DFT results

r2SCAN+D3(BJ) run on SnPt3SSe7 (space group P3m1), neutral Pt vacancy (site 3 of 3), 48-atom cell finished: mean outward displacement of first-shell atoms from the defect site = 0.012 angstrom, largest host-atom relaxation distance = 0.337 angstrom
r²SCAN run on intermetallic Nb13Rh3 (space group Amm2), Rh(Nb)^0 (site 1 of 7), 32-atom supercell finished: mean outward displacement of first-shell atoms from the defect site = -0.010 angstrom, largest host-atom relaxation distance = 0.056 angstrom
r²SCAN run on intermetallic CaMg5Y4 (space group P4/mmm), Y(Mg)^0 (site 2 of 3), 40-atom supercell finished: mean outward displacement of first-shell atoms from the defect site = 0.044 angstrom, largest host-atom relaxation distance = 0.125 angstrom
r²SCAN run on scandium vanadium aluminum oxide ScV2AlO6 (space group R3), Va(Al)^0, 40-atom supercell finished: mean outward displacement of first-shell atoms from the defect site = 0.224 angstrom, largest host-atom relaxation distance = 0.287 angstrom
r²SCAN run on intermetallic Mg5Rh4In (space group P4/mmm), v(In)^0, 40-atom supercell finished: mean outward displacement of first-shell atoms from the defect site = -0.033 angstrom, largest host-atom relaxation distance = 0.049 angstrom
r²SCAN run on GeSi7 (space group Pmn2_1), v(Ge)^0, 32-atom supercell finished: mean outward displacement of first-shell atoms from the defect site = -0.585 angstrom, largest host-atom relaxation distance = 2.111 angstrom
r²SCAN run on C14 Be2W (space group P63/mmc), neutral W vacancy, 36-atom cell finished: mean outward displacement of first-shell atoms from the defect site = 0.024 angstrom, largest host-atom relaxation distance = 0.102 angstrom
r²SCAN run on AgBa2O6I (space group R-3), v(Ba)^0, 40-atom supercell finished: mean outward displacement of first-shell atoms from the defect site = 0.179 angstrom, largest host-atom relaxation distance = 0.318 angstrom
r²SCAN run on CdZn7SeTe7 (space group P1), neutral Te-on-Zn antisite (site 6 of 7), 32-atom cell finished: mean outward displacement of first-shell atoms from the defect site = 0.280 angstrom, largest host-atom relaxation distance = 0.549 angstrom
r²SCAN run on silver copper gallium sulfide AgCu2GaS4 (space group Pmn2_1), v(Cu)^0, 32-atom supercell finished: mean outward displacement of first-shell atoms from the defect site = -0.008 angstrom, largest host-atom relaxation distance = 0.082 angstrom
r²SCAN run on intermetallic V14WMo (space group Cmmm), Va(V)^0 (site 5 of 6), 32-atom supercell finished: mean outward displacement of first-shell atoms from the defect site = -0.023 angstrom, largest host-atom relaxation distance = 0.134 angstrom
r²SCAN run on indium gallium aluminum nitride In2Ga3Al3N8 (space group Cm), Al(Ga)^0 (site 2 of 3), 32-atom supercell finished: mean outward displacement of first-shell atoms from the defect site = -0.046 angstrom, largest host-atom relaxation distance = 0.058 angstrom
r²SCAN run on Pb5SSe3Te (space group I4mm), v(Pb)^0 (next to 5 Se and 1 Te), 30-atom supercell finished: mean outward displacement of first-shell atoms from the defect site = 0.049 angstrom, largest host-atom relaxation distance = 0.190 angstrom
r²SCAN run on intermetallic RuRh4 (space group C2/m), v(Rh)^0, 30-atom supercell finished: mean outward displacement of first-shell atoms from the defect site = -0.037 angstrom, largest host-atom relaxation distance = 0.082 angstrom
r²SCAN run on intermetallic LaRhGa (space group P6_3/mmc), v(Rh)^0, 24-atom supercell finished: mean outward displacement of first-shell atoms from the defect site = 0.058 angstrom, largest host-atom relaxation distance = 0.058 angstrom
r²SCAN run on Sc4RhZnGa2 (space group R-3m), neutral Ga-on-Zn antisite, 32-atom cell finished: mean outward displacement of first-shell atoms from the defect site = 0.015 angstrom, largest host-atom relaxation distance = 0.040 angstrom